Task: estimate the r2SCAN ΔSCF on r2SCAN+rVV10 geometries result for an I atom (bonded to Si of the surface; accepting an H bond from O) of reacted HI (split into I (on Si) and H (on Si)) on Si(100)-(2×1):H,OH with one of each on every dimer and all OH along the same edge of the row (coverage = 0.85/nm2) (remark: its lab check passed, but had no case like this; the surface is metastable, as it has a lower form; other products may be lower).
Answer: core-level I 3d5/2 binding energy (from the vacuum level of the adsorbate-free surface, calibrated to one measured line) 624.25 eV